AlInO3 (#161), (11-20) face, 10.4 Å thin film | DFT (LDA) | valence band maximum below the vacuum level: 6.97 eV
vacancy-ordered double perovskite Cl6Cs2Sn, (111) face, 17.9 Å thin film | DFT-PBEsol | valence band maximum below the vacuum level: 6.83 eV
BN (Fmm2), sheet, 5 layers | TPSS | valence band maximum below the vacuum level: 5.83 eV
HfZrO4 (C2/m), sheet, 2 layers | HSE06@PBE | valence band maximum below the vacuum level: 9.05 eV
Cd3Hg2Se5 (#119), (100) face, 4.3 Å thin film | DFT-PBEsol | valence band maximum below the vacuum level: 5.54 eV
cubic HgTe (#216), (110) face, 4.7 Å thin film | DFT-HSE06 | valence band maximum below the vacuum level: 5.53 eV; vs lab value: HgTe (F-43m): ionisation energy 5.5 eV (photoelectric threshold)
rutile SnO2 (P42/mnm), (100) surface, 4.8 Å film | DFT (LDA) | valence band maximum below the vacuum level: 8.42 eV; vs lab value: SnO2 (P42/mnm): ionisation energy 7.9 eV
reidite (O4SiZr) (#88), (001) face, 7.8 Å thin film | HSE06@PBE | valence band maximum below the vacuum level: 8.70 eV
epsilon-InSe (#187), nanosheet, layer number N = 1 | HSE06@PBE | valence band maximum below the vacuum level: 6.44 eV
Mg3Zn2CdO6 (P31m), (10-10) surface, 10.0 Å film | PBE+D3 | valence band maximum below the vacuum level: 5.91 eV
yellow ITl, nanosheet, N = 2 layers | rev-vdW-DF2 | valence band maximum below the vacuum level: 5.28 eV; vs lab value: ITl (Cmcm): ionisation energy 5.6 eV (photoelectric emission)
Ba2LaO6Ta (#12), (010) face, 12.1 Å thin film | DFT-PBE | valence band maximum below the vacuum level: 4.52 eV
NaCl-type LuN, (110) face, 10.1 Å thin film | RPBE | valence band maximum below the vacuum level: 2.51 eV
Sb2SeTe2 (#160), nanosheet, N = 3 layers | DFT (LDA) (remark: doubtful) | valence band maximum below the vacuum level: 4.53 eV
GaS, nanosheet, at an in-plane biaxial strain of +1.2% | DFT (LDA) | valence band maximum below the vacuum level: 6.17 eV
Al2O3 (Pnnm), (010) surface, 14.6 Å film | DFT-PBE | valence band maximum below the vacuum level: 7.41 eV